Cu(111) with adsorbed cyclo-C(CF$_{3}$)CHC(CF$_{3}$)OSiHO was studied in rev-vdW-DF2, where its shortest bond from adsorbate C to surface Cu equals 2.09 Å, its shortest bond from adsorbate Si to surface Cu equals 2.35 Å, its longest F-C bond length within the adsorbate equals 1.36 Å, its longest C-C bond length within the adsorbate equals 1.52 Å, its longest C-O bond length within the adsorbate equals 1.42 Å and its longest O-Si bond length within the adsorbate equals 1.72 Å.